Calculated properties

orthorhombic GaLiK$_{2}$P$_{2}$ (Ibam) / PBE / density ρ 2.53 g/cm^3 / energy above the convex hull of competing phases -54 meV per atom / cohesive energy 2.72 eV atom⁻¹
Cs2CrCl4 (Cmce) / PBE / calculated electronic band gap 0.95 eV